Simulation summary

a-Ga-Zn-O (cation ratio Ga:Zn = 1:1), Ga atom (neighbours O at 1.78, 1.84 and 1.87 Å; nearest metal Zn at 2.71 Å; 1.93 Å from the defect) with the most spin in its sphere at an O vacancy holding two H (charge +1; as H2; the missing O was bonded to 2 Ga and 2 Zn; nearest metals Ga at 1.9 Å, Zn at 2.4 Å, Zn at 3.0 Å, Zn at 3.0 Å and Ga at 3.1 Å) by LAK on r²SCAN geometries (remark: not checked against measurements; a learned potential made the glass; the isotropic part lacks core polarization; this form is never the stable one in HSE06) => isotropic average Tr(A)/3 of the ⁶⁹Ga hyperfine tensor 1367 MHz, smallest-magnitude principal component of the ⁶⁹Ga HFC tensor 1305 MHz, principal ⁶⁹Ga HFCC (middle in magnitude) 1311 MHz, ⁶⁹Ga hyperfine principal value (largest in magnitude) 1485 MHz
a-In-Ga-O (cation ratio In:Ga = 1:2), Ga atom (neighbours O at 1.86, 1.90, 1.92, 1.98 and 2.07 Å; nearest metal Ga at 2.87 Å; 4.14 Å from the defect) at an O vacancy (charge +1; the missing O was bonded to 1 In and 2 Ga; nearest metals Ga at 1.5 Å, Ga at 2.1 Å, In at 2.2 Å, Ga at 3.4 Å and Ga at 3.4 Å) by HSE06 on r²SCAN geometries (remark: not checked against measurements; a learned potential made the glass; this method's Ga and In couplings were 30 to 70% too small in two measured radicals; the isotropic part lacks core polarization; this form is never the stable one in HSE06) => isotropic average Tr(A)/3 of the ⁶⁹Ga hyperfine tensor 12.4 MHz, smallest-magnitude principal component of the ⁶⁹Ga HFC tensor 10.9 MHz, principal ⁶⁹Ga HFCC (middle in magnitude) 11.2 MHz, ⁶⁹Ga hyperfine principal value (largest in magnitude) 15.2 MHz
a-Ga-Zn-O (cation ratio Ga:Zn = 2:1), Ga atom (neighbours O at 1.91, 1.91, 1.95, 1.98 and 2.04 Å; H at 1.91 Å; nearest metal Ga at 2.79 Å; 1.91 Å from the defect) at interstitial H (charge 0; as H on metal; nearest metals Zn at 1.7 Å, Ga at 1.9 Å, Ga at 2.6 Å, Zn at 2.8 Å and Ga at 3.4 Å) by r2SCAN meta-GGA (remark: a learned potential made the glass; the structure isn't a minimum in HSE06; this method's Ga and In couplings were 30 to 70% too small in two measured radicals; the isotropic part lacks core polarization; this form is never the stable one in HSE06) => isotropic average Tr(A)/3 of the ⁶⁹Ga hyperfine tensor -132 MHz, smallest-magnitude principal component of the ⁶⁹Ga HFC tensor -113 MHz, principal ⁶⁹Ga HFCC (middle in magnitude) -140 MHz, ⁶⁹Ga hyperfine principal value (largest in magnitude) -144 MHz
amorphous In-Ga-Zn-O (In:Ga:Zn = 1:2:1), Ga atom (neighbours O at 1.80, 1.82 and 1.86 Å; nearest metal Ga at 2.83 Å; 1.83 Å from the defect) at an O vacancy (charge +1; the missing O was bonded to 3 Ga; nearest metals Ga at 1.8 Å, Ga at 1.8 Å, Ga at 2.4 Å, Ga at 3.3 Å and Zn at 3.4 Å) by r2SCAN meta-GGA (remark: not checked against measurements; a learned potential made the glass; this method's Ga and In couplings were 30 to 70% too small in two measured radicals; the isotropic part lacks core polarization; this form is never the stable one in HSE06) => isotropic average Tr(A)/3 of the ⁶⁹Ga hyperfine tensor 488 MHz, smallest-magnitude principal component of the ⁶⁹Ga HFC tensor 442 MHz, principal ⁶⁹Ga HFCC (middle in magnitude) 446 MHz, ⁶⁹Ga hyperfine principal value (largest in magnitude) 575 MHz
amorphous Ga2O3 (a-Ga2O3), Ga atom (neighbours O at 1.81, 1.90, 1.92 and 2.03 Å; nearest metal Ga at 2.84 Å; 2.18 Å from the defect) at an O vacancy holding one H (charge 0; as H on metal; the missing O was bonded to 2 Ga; nearest metals Ga at 1.2 Å, Ga at 2.2 Å, Ga at 3.2 Å, Ga at 3.5 Å and Ga at 3.5 Å) by LAK on r²SCAN geometries (remark: not checked against measurements; a learned potential made the glass; the isotropic part lacks core polarization; this form is never the stable one in HSE06) => isotropic average Tr(A)/3 of the ⁶⁹Ga hyperfine tensor 183 MHz, smallest-magnitude principal component of the ⁶⁹Ga HFC tensor 167 MHz, principal ⁶⁹Ga HFCC (middle in magnitude) 170 MHz, ⁶⁹Ga hyperfine principal value (largest in magnitude) 211 MHz
a-Ga-Zn-O (cation ratio Ga:Zn = 5:1), Ga atom (neighbours O at 1.84, 1.86, 1.87 and 1.95 Å; nearest metal Ga at 2.96 Å; 3.73 Å from the defect) at an O vacancy (charge +1; the missing O was bonded to 3 Ga; nearest metals Ga at 1.7 Å, Ga at 1.8 Å, Ga at 2.3 Å, Ga at 3.4 Å and Ga at 3.4 Å) by r2SCAN meta-GGA (remark: not checked against measurements; a learned potential made the glass; this method's Ga and In couplings were 30 to 70% too small in two measured radicals; the isotropic part lacks core polarization; this form is never the stable one in HSE06) => isotropic average Tr(A)/3 of the ⁶⁹Ga hyperfine tensor 43.4 MHz, smallest-magnitude principal component of the ⁶⁹Ga HFC tensor 41.1 MHz, principal ⁶⁹Ga HFCC (middle in magnitude) 41.6 MHz, ⁶⁹Ga hyperfine principal value (largest in magnitude) 47.6 MHz
low-density amorphous InGaZnO4 (4.75 g/cm³), Ga atom (neighbours O at 1.81, 1.82 and 1.83 Å; nearest metal In at 3.14 Å; 1.89 Å from the defect) at an O vacancy (charge +1; the missing O was bonded to 2 In and 1 Ga; nearest metals Ga at 1.9 Å, In at 2.0 Å, In at 2.5 Å, Ga at 3.3 Å and In at 3.7 Å) by r2SCAN meta-GGA (remark: not checked against measurements; a learned potential made the glass; this method's Ga and In couplings were 30 to 70% too small in two measured radicals; the isotropic part lacks core polarization; this form is never the stable one in HSE06) => isotropic average Tr(A)/3 of the ⁶⁹Ga hyperfine tensor 497 MHz, smallest-magnitude principal component of the ⁶⁹Ga HFC tensor 456 MHz, principal ⁶⁹Ga HFCC (middle in magnitude) 457 MHz, ⁶⁹Ga hyperfine principal value (largest in magnitude) 577 MHz
a-In-Ga-O (cation ratio In:Ga = 1:5), Ga atom (neighbours O at 1.81, 1.86, 1.86 and 1.90 Å; H at 2.18 Å; nearest metal Ga at 2.93 Å; 2.18 Å from the defect) at interstitial H (charge 0; as H on metal; nearest metals Ga at 2.2 Å, In at 2.8 Å, Ga at 2.8 Å, Ga at 3.0 Å and Ga at 3.1 Å) by HSE06 on r²SCAN geometries (remark: a learned potential made the glass; the structure isn't a minimum in HSE06; this method's Ga and In couplings were 30 to 70% too small in two measured radicals; the isotropic part lacks core polarization; this form is never the stable one in HSE06) => isotropic average Tr(A)/3 of the ⁶⁹Ga hyperfine tensor -134 MHz, smallest-magnitude principal component of the ⁶⁹Ga HFC tensor -123 MHz, principal ⁶⁹Ga HFCC (middle in magnitude) -137 MHz, ⁶⁹Ga hyperfine principal value (largest in magnitude) -142 MHz
amorphous In-Ga-Zn-O (In:Ga:Zn = 3:2:1), Ga atom (neighbours O at 1.80, 1.85 and 1.88 Å; nearest metal Ga at 2.73 Å; 1.9 Å from the defect) at an O vacancy (charge +1; the missing O was bonded to 2 In and 2 Ga; nearest metals Ga at 1.8 Å, Ga at 1.9 Å, In at 2.2 Å, In at 2.4 Å and Ga at 3.5 Å) by r2SCAN meta-GGA (remark: not checked against measurements; a learned potential made the glass; this method's Ga and In couplings were 30 to 70% too small in two measured radicals; the isotropic part lacks core polarization; this form is never the stable one in HSE06) => isotropic average Tr(A)/3 of the ⁶⁹Ga hyperfine tensor 479 MHz, smallest-magnitude principal component of the ⁶⁹Ga HFC tensor 428 MHz, principal ⁶⁹Ga HFCC (middle in magnitude) 438 MHz, ⁶⁹Ga hyperfine principal value (largest in magnitude) 572 MHz
amorphous In-Ga-Zn-O (In:Ga:Zn = 1:3:2), Ga atom (neighbours O at 1.77, 1.79 and 1.82 Å; nearest metal Ga at 3.04 Å; 2.17 Å from the defect) at an O vacancy (charge +1; the missing O was bonded to 2 Ga and 1 Zn; nearest metals Ga at 1.9 Å, Zn at 2.0 Å, Ga at 2.2 Å, Ga at 3.7 Å and Zn at 3.9 Å) by HSE06 on r²SCAN geometries (remark: not checked against measurements; a learned potential made the glass; this method's Ga and In couplings were 30 to 70% too small in two measured radicals; the isotropic part lacks core polarization; this form is never the stable one in HSE06) => isotropic average Tr(A)/3 of the ⁶⁹Ga hyperfine tensor 93.0 MHz, smallest-magnitude principal component of the ⁶⁹Ga HFC tensor 78.0 MHz, principal ⁶⁹Ga HFCC (middle in magnitude) 81.0 MHz, ⁶⁹Ga hyperfine principal value (largest in magnitude) 119 MHz
amorphous In-Ga-Zn-O (In:Ga:Zn = 2:3:1), Ga atom (neighbours O at 1.80, 1.85, 1.90 and 1.92 Å; nearest metal Ga at 2.65 Å; 1.84 Å from the defect) at an O vacancy (charge +1; the missing O was bonded to 2 Ga and 1 Zn; nearest metals Ga at 1.8 Å, Zn at 2.1 Å, Ga at 2.2 Å, Zn at 2.8 Å and Ga at 3.2 Å) by LAK on r²SCAN geometries (remark: not checked against measurements; a learned potential made the glass; it may ionize in a larger cell; the isotropic part lacks core polarization; this form is never the stable one in HSE06) => isotropic average Tr(A)/3 of the ⁶⁹Ga hyperfine tensor 66.4 MHz, smallest-magnitude principal component of the ⁶⁹Ga HFC tensor 61.9 MHz, principal ⁶⁹Ga HFCC (middle in magnitude) 63.2 MHz, ⁶⁹Ga hyperfine principal value (largest in magnitude) 74.2 MHz
amorphous In-Ga-Zn oxide (In:Ga:Zn = 1:3:6), Ga atom (neighbours O at 1.82, 1.86, 1.88 and 1.91 Å; nearest metal Ga at 2.97 Å; 5.14 Å from the defect) at an O vacancy holding one H (charge 0; as H on metal; the missing O was bonded to 2 Ga and 2 Zn; nearest metals Zn at 1.8 Å, Zn at 2.2 Å, Ga at 2.7 Å, Ga at 3.1 Å and Ga at 3.4 Å) by HSE06 on r²SCAN geometries (remark: not checked against measurements; a learned potential made the glass; this method's Ga and In couplings were 30 to 70% too small in two measured radicals; the isotropic part lacks core polarization; this form is never the stable one in HSE06) => isotropic average Tr(A)/3 of the ⁶⁹Ga hyperfine tensor 30.1 MHz, smallest-magnitude principal component of the ⁶⁹Ga HFC tensor 28.3 MHz, principal ⁶⁹Ga HFCC (middle in magnitude) 28.6 MHz, ⁶⁹Ga hyperfine principal value (largest in magnitude) 33.4 MHz
amorphous In-Ga-Zn-O (In:Ga:Zn = 1:4:1), Ga atom (neighbours O at 1.83, 1.84, 1.88 and 1.92 Å; nearest metal Ga at 3.10 Å; 4.45 Å from the defect) at an O vacancy holding one H (charge 0; as H on metal; the missing O was bonded to 2 Ga and 1 Zn; nearest metals Ga at 1.8 Å, Ga at 2.0 Å, Zn at 2.1 Å, Ga at 2.9 Å and Ga at 3.6 Å) by r2SCAN meta-GGA (remark: not checked against measurements; a learned potential made the glass; it may ionize in a larger cell; this method's Ga and In couplings were 30 to 70% too small in two measured radicals; the isotropic part lacks core polarization; this form is never the stable one in HSE06) => isotropic average Tr(A)/3 of the ⁶⁹Ga hyperfine tensor 196 MHz, smallest-magnitude principal component of the ⁶⁹Ga HFC tensor 192 MHz, principal ⁶⁹Ga HFCC (middle in magnitude) 192 MHz, ⁶⁹Ga hyperfine principal value (largest in magnitude) 204 MHz
amorphous In-Ga-Zn-O (In:Ga:Zn = 2:1:2), metal with the most spin at an O vacancy (charge +1) by r2SCAN meta-GGA (remark: not checked against measurements; a learned potential made the glass; this method's Ga and In couplings were 30 to 70% too small in two measured radicals; the isotropic part lacks core polarization; such forms are almost never the stable ones; some sites may ionize in a larger cell; some sites aren't minima in HSE06) => isotropic ⁶⁹Ga hyperfine coupling (mean over 12 sites where that is Ga) 1442 MHz, isotropic ⁶⁹Ga hyperfine coupling (lowest of 12 sites where that is Ga) 610 MHz, isotropic ⁶⁹Ga hyperfine coupling (highest of 12 sites where that is Ga) 2706 MHz, scatter (1σ) of the isotropic ⁶⁹Ga hyperfine coupling (over 12 sites where that is Ga) 717 MHz
amorphous In-Ga-Zn oxide (In:Ga:Zn = 1:1:4), Ga atom (neighbours O at 1.85, 1.85 and 1.87 Å; nearest metal Zn at 3.07 Å; 1.76 Å from the defect) with the most spin in its sphere at an O vacancy (charge +1; the missing O was bonded to 1 Ga and 2 Zn; nearest metals Ga at 1.8 Å, Zn at 2.0 Å, Zn at 2.3 Å, Zn at 3.1 Å and Zn at 3.1 Å) by HSE06 on r²SCAN geometries (remark: not checked against measurements; a learned potential made the glass; this method's Ga and In couplings were 30 to 70% too small in two measured radicals; the isotropic part lacks core polarization; this form is never the stable one in HSE06) => isotropic average Tr(A)/3 of the ⁶⁹Ga hyperfine tensor 2033 MHz, smallest-magnitude principal component of the ⁶⁹Ga HFC tensor 1960 MHz, principal ⁶⁹Ga HFCC (middle in magnitude) 1962 MHz, ⁶⁹Ga hyperfine principal value (largest in magnitude) 2176 MHz
a-Ga-Zn-O (cation ratio Ga:Zn = 1:2), Ga atom (neighbours O at 1.83, 1.91 and 1.93 Å; nearest metal Ga at 3.02 Å; 2.03 Å from the defect) with the most spin in its sphere at an O vacancy holding one H (charge 0; as H on metal; the missing O was bonded to 1 Ga and 3 Zn; nearest metals Ga at 2.0 Å, Zn at 2.0 Å, Zn at 2.3 Å, Zn at 2.6 Å and Ga at 3.5 Å) by HSE06 on r²SCAN geometries (remark: not checked against measurements; a learned potential made the glass; this method's Ga and In couplings were 30 to 70% too small in two measured radicals; the isotropic part lacks core polarization; this form is never the stable one in HSE06) => isotropic average Tr(A)/3 of the ⁶⁹Ga hyperfine tensor 3214 MHz, smallest-magnitude principal component of the ⁶⁹Ga HFC tensor 3141 MHz, principal ⁶⁹Ga HFCC (middle in magnitude) 3141 MHz, ⁶⁹Ga hyperfine principal value (largest in magnitude) 3359 MHz
amorphous In-Ga-Zn-O (In:Ga:Zn = 1:1:2), Ga atom (neighbours O at 1.81, 1.85 and 1.85 Å; nearest metal Ga at 3.06 Å; 1.88 Å from the defect) with the most spin in its sphere at an O vacancy (charge +1; the missing O was bonded to 2 Ga and 1 Zn; nearest metals Ga at 1.9 Å, Zn at 2.6 Å, Ga at 2.9 Å, Zn at 3.1 Å and Zn at 3.2 Å) by HSE06 on r²SCAN geometries (remark: not checked against measurements; a learned potential made the glass; this method's Ga and In couplings were 30 to 70% too small in two measured radicals; the isotropic part lacks core polarization; this form is never the stable one in HSE06) => isotropic average Tr(A)/3 of the ⁶⁹Ga hyperfine tensor 2078 MHz, smallest-magnitude principal component of the ⁶⁹Ga HFC tensor 2002 MHz, principal ⁶⁹Ga HFCC (middle in magnitude) 2004 MHz, ⁶⁹Ga hyperfine principal value (largest in magnitude) 2227 MHz
amorphous In-Ga-Zn-O (In:Ga:Zn = 3:1:2), Ga atom (neighbours O at 1.78, 1.86 and 1.88 Å; nearest metal Zn at 2.68 Å; 1.92 Å from the defect) with the most spin in its sphere at an O vacancy (charge +1; the missing O was bonded to 1 In, 1 Ga and 2 Zn; nearest metals Ga at 1.9 Å, Zn at 2.0 Å, Zn at 2.4 Å, In at 2.6 Å and In at 3.4 Å) by r2SCAN meta-GGA (remark: not checked against measurements; a learned potential made the glass; this method's Ga and In couplings were 30 to 70% too small in two measured radicals; the isotropic part lacks core polarization; this form is never the stable one in HSE06) => isotropic average Tr(A)/3 of the ⁶⁹Ga hyperfine tensor 873 MHz, smallest-magnitude principal component of the ⁶⁹Ga HFC tensor 815 MHz, principal ⁶⁹Ga HFCC (middle in magnitude) 825 MHz, ⁶⁹Ga hyperfine principal value (largest in magnitude) 978 MHz
a-In-Ga-O (cation ratio In:Ga = 1:1), Ga atom (neighbours O at 1.87, 1.88 and 1.91 Å; nearest metal Ga at 3.19 Å; 1.82 Å from the defect) with the most spin in its sphere at an O vacancy (charge +1; the missing O was bonded to 3 In and 1 Ga; nearest metals Ga at 1.8 Å, In at 2.3 Å, In at 2.6 Å, In at 2.7 Å and Ga at 3.6 Å) by HSE06 on r²SCAN geometries (remark: not checked against measurements; a learned potential made the glass; this method's Ga and In couplings were 30 to 70% too small in two measured radicals; the isotropic part lacks core polarization; this form is never the stable one in HSE06) => isotropic average Tr(A)/3 of the ⁶⁹Ga hyperfine tensor 2398 MHz, smallest-magnitude principal component of the ⁶⁹Ga HFC tensor 2332 MHz, principal ⁶⁹Ga HFCC (middle in magnitude) 2334 MHz, ⁶⁹Ga hyperfine principal value (largest in magnitude) 2529 MHz
amorphous In-Ga-Zn-O (In:Ga:Zn = 4:2:3), Ga atom (neighbours O at 1.83, 1.88, 1.89 and 2.28 Å; nearest metal Zn at 2.83 Å; 1.8 Å from the defect) at an O vacancy (charge +1; the missing O was bonded to 1 In and 2 Ga; nearest metals Ga at 1.8 Å, In at 1.9 Å, Ga at 2.9 Å, In at 3.0 Å and Zn at 3.3 Å) by LAK on r²SCAN geometries (remark: not checked against measurements; a learned potential made the glass; the isotropic part lacks core polarization; this form is never the stable one in HSE06) => isotropic average Tr(A)/3 of the ⁶⁹Ga hyperfine tensor 627 MHz, smallest-magnitude principal component of the ⁶⁹Ga HFC tensor 577 MHz, principal ⁶⁹Ga HFCC (middle in magnitude) 580 MHz, ⁶⁹Ga hyperfine principal value (largest in magnitude) 723 MHz